DFT results

Ni2Sc (Fd-3m)
functional: r2SCAN+rVV10
cohesive energy: 5.16 eV per atom

Heusler Ru2MnSi (Fm-3m), on the r2SCAN structure
functional: RPA
cohesive energy: 5.49 eV per atom

phenakite (beryllium silicate)
functional: r²SCAN
cohesive energy: 6.36 eV per atom

Cs2Ge3S8Zn (P2_1/c)
functional: r2SCAN+rVV10
remark: it relaxed far from the starting structure
cohesive energy: 3.72 eV per atom

GeIr (Pnma), single point on the r2SCAN geometry
functional: RPA
cohesive energy: 5.87 eV per atom

K2Ce(PO4)2 (I41/amd)
functional: r²SCAN
cohesive energy: 5.48 eV per atom

Lu5Sn3 (P6_3/mcm)
functional: r2SCAN+rVV10
cohesive energy: 4.94 eV per atom

cubic perovskite TlMnCl3 (Pm-3m)
functional: r2SCAN+rVV10
cohesive energy: 3.47 eV per atom

alpha-magnesium bismuthide (P-3m1)
functional: r2SCAN+rVV10
cohesive energy: 2.42 eV per atom

USi3 (Pm-3m)
functional: r²SCAN
cohesive energy: 5.17 eV per atom

chromium(II) chloride (CrCl2) (Pnnm), lattice parameters and atomic positions from r2SCAN+U
functional: RPA
cohesive energy: 3.31 eV per atom
measured: cohesive energy = 3.58 eV per atom (heats of formation)

shandite-type Co3S2Sn2
functional: r²SCAN
cohesive energy: 4.05 eV per atom